Within r2SCAN+rVV10, a surface Si atom (bonded to 3 Si, and to Ru of the adsorbate; 3.2 Å below the adsorbate-free surface's top heavy atom) beside reacted RuO4 (split into ORu (on Si) and 3 × O (on Si)) on Si(100)-(2×1), with one NH2 and one H on each dimer, and every NH2 on the same side of the row (coverage 0.85 per nm²) (remark: other products may be lower) is found to have a smallest bond length d(Si–Si) of 2.25 Å, a length of the longest silicon–silicon bond of 2.33 Å and a silicon–ruthenium bond distance to the adsorbate of 2.35 Å.